Task: estimate the DFT (r2SCAN) result for the (103) surface of SrRh2P2 [I4/mmm].
Answer: surface energy 0.80 J m⁻²

Task: estimate the r2SCAN+rVV10 result for a (0001)-oriented surface of hexagonal Lu6FeBi2 [P-62m].
Answer: surface energy 1.33 J m⁻²

Task: estimate the r2SCAN+rVV10 result for the (10-1) surface of NdBi3S6 [P21/m].
Answer: surface energy 0.43 J m⁻²

Q: What does DFT (r2SCAN) give for a (100)-oriented surface of orthorhombic YZr [Pbcm]?
A: The surface energy is 0.77 J m⁻².